Calculated properties

Crystal, System, Method, Remark, Result
gaseous RuFCl3⁻, "quartet, anion of: trichlorofluororuthenium", ωB97X-D3(BJ), -, zero-point energy 0.145 eV; lowest harmonic wavenumber 26 cm-1; highest harmonic wavenumber 589 cm-1
"(100)-oriented Si0.5Ge0.5 with every surface dimer passivated as Si–OH and Ge–H, on alternate sides of the dimer row", "etch step (*Ge)(*GeH)(*Si)Si(OH) + HBr(g) → (*Ge)(*GeH)(*Si)SiBr + H2O(g) (HBr replacing OH), attack on the 1.66 Å bond of Si, initial distances to O, Si, Ge and Ge of 1.66, 2.36, 2.40 and 2.47 Å respectively, 1.22 nm² slab cell", HSE06-D3(BJ)//r2SCAN+rVV10, "its k-points omit Γ, so the gap may be too wide; one random arrangement of the alloy", "lowest unoccupied level of the slab (after the step, with any gaseous product gone, relative to vacuum) -3.29 eV"